Computed values

Task: estimate the PBE result for V (space group #229) (+1.5% uniaxial strain along [001]).
Answer: (ρλ)_ab 3.493 10⁻¹⁶ Ω m², ρ × λ parallel to the c axis 3.547 10⁻¹⁶ Ω m², energy difference ΔE with respect to the unstrained lattice 1.149 meV atom⁻¹ and longitudinal stress in uniaxial tension (+) or compression (−) 2.146 GPa

Task: estimate the PBEsol result for TaNbMo (space group #156).
Answer: (ρλ)_ab 5.757 10⁻¹⁶ Ω m², ρ × λ parallel to the c axis 5.732 10⁻¹⁶ Ω m², isotropic Poisson ratio (VRH) 0.365, longitudinal sound velocity vl (polycrystalline) 4.987 km s⁻¹, transverse sound velocity vt of the polycrystalline aggregate 2.300 km s⁻¹ and elastic-constant Debye temperature TD 301.7 K

Task: estimate the r²SCAN result for omega-phase Ti (at 4 GPa).
Answer: (ρλ)_ab 15.81 10⁻¹⁶ Ω m² and ρ × λ parallel to the c axis 17.40 10⁻¹⁶ Ω m²

Task: estimate the r²SCAN result for Ag₂InSn (space group #123).
Answer: (ρλ)_ab 8.962 10⁻¹⁶ Ω m² and ρ × λ parallel to the c axis 10.77 10⁻¹⁶ Ω m²

Q: What does PBEsol give for α-Mg (+3% biaxial strain in the (0001) plane, other dimensions held)?
A: The (ρλ)_ab is 9.746 10⁻¹⁶ Ω m², the ρ × λ parallel to the c axis is 9.186 10⁻¹⁶ Ω m² and the average in-plane stress (tensile positive) is 2.355 GPa.

Task: estimate the PBEsol result for fcc Cu (+3% uniaxial strain along [111]).
Answer: (ρλ)_ab 6.582 10⁻¹⁶ Ω m², ρ × λ parallel to the c axis 6.659 10⁻¹⁶ Ω m², energy difference ΔE with respect to the unstrained lattice 6.458 meV atom⁻¹ and longitudinal stress in uniaxial tension (+) or compression (−) 6.342 GPa

Q: What does PBEsol give for CaF2-type CoSi₂ (-0.75% uniaxial strain along [001])?
A: The (ρλ)_ab is 9.147 10⁻¹⁶ Ω m², the ρ × λ parallel to the c axis is 9.403 10⁻¹⁶ Ω m², the energy difference ΔE with respect to the unstrained lattice is 0.323 meV atom⁻¹ and the longitudinal stress in uniaxial tension (+) or compression (−) is -1.123 GPa.

Task: estimate the AM05 result for hcp Sr (space group #194).
Answer: (ρλ)_ab 41.19 10⁻¹⁶ Ω m² and ρ × λ parallel to the c axis 18.85 10⁻¹⁶ Ω m²

Q: What does BLYP give for hcp Y (space group P63/mmc)?
A: The (ρλ)_ab is 13.50 10⁻¹⁶ Ω m² and the ρ × λ parallel to the c axis is 5.969 10⁻¹⁶ Ω m².

Q: What does r²SCAN give for IrCuIn₂ (space group #123)?
A: The (ρλ)_ab is 11.97 10⁻¹⁶ Ω m² and the ρ × λ parallel to the c axis is 15.13 10⁻¹⁶ Ω m².

Q: What does PBEsol give for YSi2 (space group I4/mmm)?
A: The (ρλ)_ab is 15.09 10⁻¹⁶ Ω m² and the ρ × λ parallel to the c axis is 12.15 10⁻¹⁶ Ω m².

Q: What does PBEsol give for delta-TiH₂ (space group #225) (-3% biaxial strain in the (001) plane)?
A: The (ρλ)_ab is 14.50 10⁻¹⁶ Ω m², the ρ × λ parallel to the c axis is 17.55 10⁻¹⁶ Ω m², the energy difference ΔE with respect to the unstrained lattice is -1.370 meV atom⁻¹ and the average in-plane stress (tensile positive) is -1.180 GPa.